bcc Mo Σ3 (111)[1-10] symmetric tilt grain boundary containing F solute, one solute atom per 0.69 nm² / PBEsol (remark: the same calculation in r2SCAN missed its lab check) / minimum segregation energy over all sites, relative to a substitutional site in bulk Mo (negative if bound): -2.26 eV